crystal; symmetry; system; theory; remark; result
AgIrTe2; Fd-3m, cubic; -; r2SCAN; -; K0 82 GPa
CoF3; P21/c, monoclinic; transition: Néel; r²SCAN+U fit to orders; -; "Curie–Weiss temperature ΘCW from exchange parameters fitted to magnetic orderings -613 K; spin-wave bandwidth from exchange constants fitted to magnetic orderings 76 meV; magnon speed from a fit to the energies of magnetic configurations 25.9 km s⁻¹"
RuSi4P4; P1, triclinic; -; r2SCAN; -; static dielectric constant 16
Li2Ni4In2C; P4/mmm, tetragonal; -; r2SCAN; -; magnetization M 0.0 μ_B/atom
ScNiP; Pnma, orthorhombic; -; r2SCAN; -; "density 5.39 g/cm³; cohesive energy of the solid 5.30 eV/atom; total DOS at the Fermi energy 0.05 per eV per atom"
Na2Be4SiAs2; I4/mmm; -; HSEsol; -; magnetization M 0.0 μ_B/atom
Zr4CoNi; I422; -; r2SCAN; -; volume 18 A^3/atom
Pb2GeSiO6; P-1, triclinic; -; r2SCAN; -; enthalpy of formation -1.9 eV/atom
Mg2MnH7; Cmcm, orthorhombic; -; r2SCAN; -; "density 2.55 g/cm³; energy above the convex hull of competing phases -3 meV atom⁻¹; cohesive energy of the solid 2.51 eV/atom"
RuSb2Te; P-1; -; r²SCAN+rVV10; -; volume 25 A^3/atom
UFe2B6; Immm; -; r2SCAN; the magnetic order is undecided; magnetization M 0.0 μ_B/atom
PbTa2S3; P-6m2, hexagonal; -; r2SCAN; -; "density 9.31 g/cm³; energy above the convex hull of competing phases 24 meV atom⁻¹; cohesive energy of the solid 5.60 eV/atom; total DOS at the Fermi energy 0.22 per eV per atom"
Ba2AuN; R-3m, rhombohedral; -; HSE06; -; calculated bandgap 1.1 eV
Hf2Fe17; R-3m, rhombohedral; -; r2SCAN; -; "highest magnetic moment on any atom 2.86 Bohr magnetons; spontaneous magnetization 1.96 T; magnitude of the spin polarisation P at the Fermi energy 48 %; FM stabilisation energy against the most favourable competing order 121 meV per magnetic atom"
ScMgB; Cmcm, orthorhombic; -; r2SCAN; -; K0 62 GPa
K5CuO2S; P4/mmm, tetragonal; -; r²SCAN+rVV10; -; "density 2.30 g/cm³; energy above the convex hull of competing phases 4 meV atom⁻¹; cohesive energy of the solid 3.18 eV/atom"
Ca2Fe7O12; C2/m, monoclinic; -; r²SCAN+U; -; calculated bandgap 2.0 eV
MgRuGe; P4/nmm, tetragonal; -; PBE; -; "density 6.23 g/cm³; energy above the convex hull of competing phases -91 meV atom⁻¹; cohesive energy of the solid 4.33 eV/atom; total DOS at the Fermi energy 0.33 per eV per atom"
CuNb2CS2; P3m1, trigonal; -; r2SCAN; -; "density 6.14 g/cm³; cohesive energy of the solid 5.90 eV/atom; total DOS at the Fermi energy 0.251 per eV per atom"
TiAs2O7; C2, monoclinic; -; r²SCAN+D4; -; calculated smallest direct gap 3.60 eV
HfNbGaC; R3m, rhombohedral; -; r2SCAN; -; magnetization M 0.0 μ_B/atom
Ce3Pd3Bi4; I-43d, cubic; -; PBE; -; magnetization M 0.0 μ_B/atom
CuCN; R3m, rhombohedral; -; HSE06; -; calculated bandgap 4.6 eV
Mg2CdAs2; Cm, monoclinic; -; HSE06; -; calculated bandgap 0.5 eV